Simulation summary

Within r²SCAN, RbInH2 (Cmcm) is found to have a heat of formation of -0.24 eV per atom.

Within r2SCAN+rVV10, H2S (I4_1/acd) is found to have a heat of formation of -0.13 eV per atom.

Within r2SCAN+rVV10, IrS4 (P2_1/c) is found to have a heat of formation of -0.28 eV per atom.

Within r²SCAN, Sc3Hf2Co2 (C2/m) is found to have a heat of formation of -0.13 eV per atom.

C8H8Br2O6 (P2_1/c) was studied in r2SCAN+rVV10, where its heat of formation equals -0.58 eV per atom.

CsSbBrF3 (P-1) was studied in r²SCAN, where its heat of formation equals -2.38 eV per atom.

PbIn2SnCl6 (R3) was studied in r2SCAN+rVV10, where its heat of formation equals -1.17 eV per atom.

RbZn4As3 (R-3m) was studied in r²SCAN, where its heat of formation equals -0.37 eV per atom.

ordered In0.8Ga0.2I (I4/m) was studied in r2SCAN+rVV10, where its heat of formation equals -0.42 eV per atom.

Within r2SCAN+U, Li3Ni5OF11 (P1) is found to have a heat of formation of -2.40 eV per atom.

Pd4Pt3Au (C2/m) was studied in r²SCAN, where its heat of formation equals -0.03 eV per atom.

C12H13N3O4 (Cc) was studied in r2SCAN+rVV10, where its heat of formation equals -0.20 eV per atom.

Within r²SCAN, Ag3IrF6 (P2_1/c) is found to have a heat of formation of -1.34 eV per atom.

Within r²SCAN, Ga3Sn (Cmcm) is found to have a heat of formation of 0.15 eV per atom.

TiTa2Pt (Ama2) was studied in r²SCAN, where its heat of formation equals -0.58 eV per atom.

Within r²SCAN, Pd2Cu4Au3 (C2/m) is found to have a heat of formation of -0.11 eV per atom.